Calculated properties

- third transition state in the aqueous cleavage of the Si-O bond of Si(CH3)(OH)2-OSi(OH)3 (a cluster model of a low-k organosilicate) by HF with H3O⁺, 3 further explicit waters, etchant at 1 mol/L, its parts already together, associative path; at this point: H transfer: B3LYP-D4/C-PCM Si–O_LG distance (LG: leaving group) 2.007 Å, imaginary frequency (absolute value) 515 cm⁻¹
- O-deficient orthorhombic Pca2_1 Hf0.5Zr0.5O2 with uncompensated vacancies on 1.56% of the O sites, (111) film, -2% epitaxial strain, one Hf16Zr16O63 SQS supercell: r²SCAN+rVV10 crystal volume per cation-sublattice site 32.67 Å3, d_polar, anion average, referenced to fluorite sites 0.308 Å, σin-plane, mean (+ tensile, − compressive) -8.5 GPa
- GeO2 in the rutile structure, stress-free, space group P42/mnm, the ideal rutile cell's axes a ≤ b: r²SCAN+rVV10 (remark: this method missed its lab check) soft-mode frequency along the a axis 312 cm⁻¹, soft-mode frequency ωs in the b direction 312 cm⁻¹, soft-mode frequency ωs in the c direction 507 cm⁻¹, soft-mode dielectric strength normalised to the sum over all polar phonons (E ∥ a) 0.83, relative contribution of the soft mode to the lattice dielectric constant along b 0.83, relative contribution of the soft mode to the lattice dielectric constant along c 1
- CH3CH* → CH3C* + H* on Ru(10-11): harmonic transition-state theory on optB88-vdW//rev-vdW-DF2 (remark: the same calculation in rev-vdW-DF2 missed its lab check on barriers) decadic logarithm of the forward rate coefficient in s⁻¹ at 200 °C 12.8, decadic logarithm of the forward rate coefficient in s⁻¹ at 300 °C 12.9, decadic logarithm of the forward rate coefficient in s⁻¹ at 400 °C 13.0, log10(k_rev/s⁻¹) at 300 °C, per site at unit coverages 4.3
- the gas-phase dissociative electron attachment e⁻ + NFBr2 → NFBr⁻ (as loosely held pieces) + Br: r²SCAN-D4//ωB97X-D3(BJ) (remark: not checked against measurements) reaction threshold energy from thermochemistry at 0 K -0.83 eV
- surface dissociation step H2(ad) → 2 H(ad) on rhodium(111) with a pre-existing iodine coverage of 6.0 atoms per nm², supercell area of 1.01 nm²: RPBE//rev-vdW-DF2 activation energy from the adsorbed reactant 0.02 eV, reverse Ea relative to isolated adsorbed products 0.35 eV, transition-state energy referenced to the vapour-phase reactant 0.08 eV, transition-state destabilization relative to the clean surface, both energies referenced to the gas (positive = less stable) 0.27 eV
- (110) surface of silicon with every outermost atom terminated by a single hydrogen atom, etch step (*Si)(*SiH)SiF2 + HCl(g) → (*Si)SiClF2 + *SiH2 (HCl breaking the Si-Si chain bond; once the site has reacted with 1 HF), cell area 1.25 nm²: r²SCAN+rVV10 (remark: this method missed its lab check on barriers) reaction barrier measured from the adsorbed initial state 1.24 eV, energy of the transition state with respect to the infinitely separated reactants 1.04 eV, reverse barrier 1.14 eV
- amorphous In-Ga-Zn oxide (In:Ga:Zn = 5:1:6), O atom (bonded to 2 In and 1 Zn; to 2 In and 2 Zn without the defect; 3.82 Å from the defect) at interstitial H (charge +1; as a hydroxyl; nearest metals In at 2.5 Å, In at 2.7 Å, In at 2.7 Å, Zn at 2.8 Å and Zn at 3.0 Å): LAK on r²SCAN geometries (remark: such values missed their lab check; a learned potential made the glass) oxygen-17 quadrupolar coupling C_Q 2.50 MHz
- clean Mo(110), reaction [C4H9S]* + Mo(NtBu)2(NMe2)2 → NMe2* + [C4H9S]Mo(NtBu)2(NMe2) (Mo(NtBu)2(NMe2)2 = bis(tert-butylimido)bis(dimethylamido)molybdenum) at a full inhibitor layer of butanethiol (bound by BuSH → C4H9S* + ½ H2; 5.9 per nm²), less one molecule per cell,, 1.54 nm² slab cell, gas phase at 10 Pa: transition-state theory on optB88-vdW//r²SCAN+rVV10 (remark: not checked against measurements; an inhibitor lifts off the surface, over an unknown barrier; from a constrained structure, not a true saddle; its electronic state is in doubt; the final products' energy is unknown; with estimated vibrations) log10 of the site-normalized net reaction rate in s⁻¹ at 150 °C, with competing channels neglected -65.7, log10 of the site-normalized net reaction rate in s⁻¹ at 250 °C, with competing channels neglected -54.3, log10 of the site-normalized net reaction rate in s⁻¹ at 350 °C, with competing channels neglected -46.6
- wurtzite gallium(III) nitride, defect pair of B at the Ga position and interstitial N, charge +1, spin 1, about Cs symmetry, nucleus: Ga with 4 N at 1.96 to 2.03 Å, 3.37 Å from the atom with the most spin: HSE06 hybrid DFT (remark: the isotropic part lacks core polarization) smallest-magnitude principal value of the ⁶⁹Ga hyperfine tensor -9.95 MHz, intermediate-magnitude principal value of the ⁶⁹Ga hyperfine tensor -12.7 MHz, ⁶⁹Ga principal hyperfine coupling constant (largest in magnitude) -12.9 MHz
- Ni adatom on the Al/Ni-terminated (110) surface of CsCl-type NiAl, non-reconstructed surface: PBEsol + transition-state theory with r²SCAN vibrations (remark: the same calculation in r2SCAN missed its lab check on pure metals' adatoms) lg D_defect (D in cm²/s, 300 °C, along [001]) -7.1, log10 of the mass-transfer surface diffusivity δs·Ds in cm^3/s along [001] at 100 °C, stoichiometric composition -37.8, log10 of the mass-transfer surface diffusivity δs·Ds in cm^3/s along [001] at 300 °C, stoichiometric composition -28.2, log10 of the mass-transfer surface diffusivity δs·Ds in cm^3/s along [001] at 400 °C, stoichiometric composition -25.5
- gas-phase reaction SiH3Me + NH3 → SiH2Me(NH2) + H2: transition-state theory on ωB97M(2)//PBE0-D3(BJ) (remark: not checked against measurements; the barrier from the reactants' complex may be much higher) log10(k′/s⁻¹), with k′ the pseudo-first-order rate constant at 100 Pa co-reactant and 200 °C -16.3, log10(k′/s⁻¹), with k′ the pseudo-first-order rate constant at 100 Pa co-reactant and 300 °C -12.9, log10(k′/s⁻¹), with k′ the pseudo-first-order rate constant at 100 Pa co-reactant and 400 °C -10.4
- gas-phase dissociation ZrF(NMe2)2 → Zr(NMe2)2 + F: r²SCAN-D4//ωB97X-D3(BJ) (remark: not checked against measurements; a ground state's spin is unsure) 0 K bond dissociation energy 6.95 eV
- NiCp(NO) adsorbed on Ni-terminated δ-Ni2Si(100) (axes b < a < c): rev-vdW-DF2 (remark: this method missed its lab check on binding energies) adsorption Gibbs free energy ΔG_ads(T, p) at T = 200 °C and p = 10 Pa, harmonic approximation -1.61 eV, adsorption Gibbs free energy ΔG_ads(T, p) at T = 300 °C and p = 10 Pa, harmonic approximation -1.34 eV, adsorption Gibbs free energy ΔG_ads(T, p) at T = 400 °C and p = 10 Pa, harmonic approximation -1.06 eV
- hydroxylated α-Al2O3(0001), with 15.3 bridging OH per nm², Cl atom (bonded to Hf; accepting an H bond from O; one of 4 alike) of intact adsorbed HfCl4, coverage 0.73 per nm²: r²SCAN+rVV10 internuclear distance of the chlorine-hafnium bond 2.43 Å, hydrogen-bond distance to the H of the donor O–H group 2.23 Å, height relative to the topmost heavy atom of the surface before adsorption 2.7 Å
- bare W(110), tetrakis(dimethylamido)hafnium adsorbed on a full inhibitor layer of isopropanol (bound by iPrOH → C3H7O* + ½ H2; 4.0 per nm²), less one molecule per cell,, 1.48 nm² cell: transition-state theory on optB88-vdW//r²SCAN+rVV10 (remark: not checked against measurements; with estimated vibrations) log10 of the molecular desorption rate constant in s⁻¹ at 150 °C 10.1, log10 of the molecular desorption rate constant in s⁻¹ at 250 °C 11.8, log10 of the molecular desorption rate constant in s⁻¹ at 350 °C 13.0